First-principles data

At the HSE06 hybrid DFT level, the Hf4AlP (100) surface (space group #97) (16.3 Å thick film) shows a theoretical VBM–CBM gap of 0.00 eV.
At the DFT (PBEsol) level, the Pd6Sb2P (10-10) surface (space group #189) (6.0 Å thick film) shows a theoretical VBM–CBM gap of 0.00 eV.
According to DFT (PBEsol), LaAuO (space group #166) has a theoretical VBM–CBM gap of 0.54 eV.
According to r2SCAN+rVV10, the (11-20) surface of NiCu4Al2 (space group R3m) (6.6 Å film) has a theoretical VBM–CBM gap of 0.00 eV.
At the SG4 level, the Hf5Fe4Zn (110) surface (space group #123) (8.8 Å thick film) shows a theoretical VBM–CBM gap of 0.00 eV.
At the r2SCAN meta-GGA level, the Pd6Ge2As (10-10) surface (space group #189) (17.8 Å thick film) shows a theoretical VBM–CBM gap of 0.00 eV.
According to HSE06 hybrid DFT, Co2Pt3 (space group #69) has a theoretical VBM–CBM gap of 0.00 eV.
At the HSE06 hybrid DFT level, the AgBiSTe (100) surface (space group #129) (9.4 Å thick film) shows a theoretical VBM–CBM gap of 1.15 eV.